vacant O site in amorphous In–Ga oxide (In:Ga = 3:1) was studied in DFT-HSE06 (remark: a learned potential made the glass; not checked against measurements), where its standard deviation over samples of the barrier to long-range migration out of the deepest site, charge state +2 equals 0.23 eV. a-In-Ga-Zn-O (In:Ga:Zn = 1:1:4) containing an H_i defect was studied in DFT-r2SCAN (remark: a learned potential made the glass; the activation energy is too high, to judge by measurements), where its standard deviation over samples of the barrier to long-range migration out of the deepest site, charge state +1 equals 0.11 eV. oxygen vacancy (V_O) in a-In<sub>2</sub>O<sub>3</sub> was studied in DD-PBE0 (remark: a learned potential made the glass; not checked against measurements), where its standard deviation over samples of the barrier to long-range migration out of the deepest site, charge state +2 equals 0.20 eV. an O vacancy in amorphous Ga-Zn oxide (Ga:Zn = 5:1) was studied in DFT-r2SCAN (remark: a learned potential made the glass; not checked against measurements), where its standard deviation over samples of the barrier to long-range migration out of the deepest site, charge state +2 equals 0.21 eV. an O vacancy in amorphous Ga-Zn oxide (Ga:Zn = 1:5) was studied in DFT-r2SCAN (remark: a learned potential made the glass; not checked against measurements), where its standard deviation over samples of the barrier to long-range migration out of the deepest site, charge state +2 equals 0.19 eV. Within DFT-HSE06, interstitial H in amorphous In-Ga-Zn oxide (In:Ga:Zn = 4:1:1) (remark: a learned potential made the glass; the activation energy is too high, to judge by measurements) is found to have a standard deviation over samples of the barrier to long-range migration out of the deepest site, charge state +1 of 0.23 eV. O-vacancy defect in a-In-Ga-Zn-O of metal composition In:Ga:Zn = 2:1:3 (atomic) was studied in DFT-r2SCAN (remark: a learned potential made the glass; not checked against measurements), where its standard deviation over samples of the barrier to long-range migration out of the deepest site, charge state +2 equals 0.29 eV. a-In-Ga-Zn-O (In:Ga:Zn = 2:2:1) containing an H_i defect was studied in DFT-r2SCAN (remark: a learned potential made the glass; the activation energy is too high, to judge by measurements), where its standard deviation over samples of the barrier to long-range migration out of the deepest site, charge state +1 equals 0.05 eV. hydrogen interstitial (H_i) in amorphous In-Zn oxide with In:Zn = 1:3 was studied in HSE06 (relaxed in HSE06) (remark: a learned potential made the glass; the activation energy is too high, to judge by measurements), where its standard deviation over samples of the barrier to long-range migration out of the deepest site, charge state +1 equals 0.16 eV. Within HSE06 (relaxed in HSE06), interstitial H in amorphous Ga-Zn oxide (Ga:Zn = 1:2) (remark: a learned potential made the glass; the activation energy is too high, to judge by measurements) is found to have a standard deviation over samples of the barrier to long-range migration out of the deepest site, charge state +1 of 0.12 eV. Within DD-PBE0, an O vacancy in amorphous In-Ga-Zn oxide (In:Ga:Zn = 1:3:6) (remark: a learned potential made the glass; not checked against measurements) is found to have a standard deviation over samples of the barrier to long-range migration out of the deepest site, charge state +2 of 0.34 eV. interstitial H in amorphous In-Zn oxide (In:Zn = 1:2) was studied in DD-PBE0 (remark: a learned potential made the glass; the activation energy is too high, to judge by measurements), where its standard deviation over samples of the barrier to long-range migration out of the deepest site, charge state +1 equals 0.12 eV. vacant O site in amorphous In–Zn oxide (In:Zn = 1:1) was studied in DFT-HSE06 (remark: a learned potential made the glass; not checked against measurements), where its standard deviation over samples of the barrier to long-range migration out of the deepest site, charge state +2 equals 0.15 eV. Within DFT-HSE06, O-vacancy defect in a-In-Ga-Zn-O of metal composition In:Ga:Zn = 1:1:2 (atomic) (remark: a learned potential made the glass; not checked against measurements) is found to have a standard deviation over samples of the barrier to long-range migration out of the deepest site, charge state +2 of 0.18 eV. interstitial H in amorphous In-Ga-Zn oxide (In:Ga:Zn = 1:2:1) was studied in HISS (remark: a learned potential made the glass; the activation energy is too high, to judge by measurements), where its standard deviation over samples of the barrier to long-range migration out of the deepest site, charge state +1 equals 0.15 eV. Within DFT-HSE06, interstitial H in amorphous In-Ga-Zn oxide (In:Ga:Zn = 2:3:1) (remark: a learned potential made the glass; the activation energy is too high, to judge by measurements) is found to have a standard deviation over samples of the barrier to long-range migration out of the deepest site, charge state +1 of 0.08 eV. interstitial H in amorphous Ga-Zn oxide (Ga:Zn = 1:1) was studied in HISS (remark: a learned potential made the glass; the activation energy is too high, to judge by measurements), where its standard deviation over samples of the barrier to long-range migration out of the deepest site, charge state +1 equals 0.14 eV. interstitial H in amorphous InGaZnO4 of low density (5.53 g/cm³) was studied in DFT-r2SCAN (remark: a learned potential made the glass; the activation energy is too high, to judge by measurements), where its standard deviation over samples of the barrier to long-range migration out of the deepest site, charge state +1 equals 0.09 eV. a-In-Ga-Zn-O (In:Ga:Zn = 2:1:1) containing an H_i defect was studied in HISS (remark: a learned potential made the glass; the activation energy is too high, to judge by measurements), where its standard deviation over samples of the barrier to long-range migration out of the deepest site, charge state +1 equals 0.22 eV. O-vacancy defect in a-In-Ga-Zn-O of metal composition In:Ga:Zn = 5:1:6 (atomic) was studied in HSE06 (relaxed in HSE06) (remark: a learned potential made the glass; not checked against measurements), where its standard deviation over samples of the barrier to long-range migration out of the deepest site, charge state +2 equals 0.19 eV. Within DFT-HSE06, vacant O site in amorphous In–Ga oxide (In:Ga = 2:1) (remark: a learned potential made the glass; not checked against measurements) is found to have a standard deviation over samples of the barrier to long-range migration out of the deepest site, charge state +2 of 0.18 eV.